DFT results

a-In–Ga–Zn–O with cation ratio In:Ga:Zn = 4:2:3, O atom (bonded to 3 In and 1 Ga; to 2 In and 1 Ga without the defect; 2.97 Å from the defect) at interstitial H (charge +1; as a hydroxyl; nearest metals Zn at 2.4 Å, In at 2.5 Å, Zn at 2.6 Å, In at 2.7 Å and Ga at 3.0 Å)
functional: r²SCAN
remark: such values missed their lab check; a learned potential made the glass
¹⁷O quadrupolar coupling constant C_Q: -2.02 MHz
asymmetry ηQ of the quadrupole coupling tensor: 0.77